First-principles data

the gas-phase protolysis GaF3 + CH3SH → Ga(CH3S)F2 + HF
functional: transition-state theory with Eckart tunneling on PW6B95-D3(BJ)//ωB97X-D3(BJ)
remark: the same calculation in ωB97M-V missed its lab check on rates; overstated, as the saddle lies below the reactants
log10 of the rate constant in cm³ molecule⁻¹ s⁻¹ (100 °C, high-pressure limit): -9.5
log10 of the rate constant in cm³ molecule⁻¹ s⁻¹ (200 °C, high-pressure limit): -9.8
log10 of the rate constant in cm³ molecule⁻¹ s⁻¹ (300 °C, high-pressure limit): -10.3
log10 of the rate constant in cm³ molecule⁻¹ s⁻¹ (400 °C, high-pressure limit): -10.7